Calculated properties

| formula | space group | method | mixing enthalpy with respect to R-3 Sn2O3 and R-3 Ge2O3 [meV atom⁻¹] |
|---|---|---|---|
| SnGeO3 | R-3 | vdW-DF | 56.37 |